According to rSCAN, K3NaAg8S6 (space group Cm) (remark: doubtful: it includes the strain energy of another functional's geometry) has an enthalpy of mixing ΔH_mix from the C2/m end members K2Ag4S3 and Na2Ag4S3 of 7.362 meV atom⁻¹.